tetragonal ordered Mg0.2Hg0.8Te(100) surface in I-4m2, 9.2-Å-thick slab; GGA-PBEsol; surface energy 0.21 J/m2